Computed values

YRuGa5 (space group P4/mmm) was studied in MS2, where its D(E) averaged from about 0.2 eV below to about 0.2 eV above E_F equals 0.324 states/eV per atom.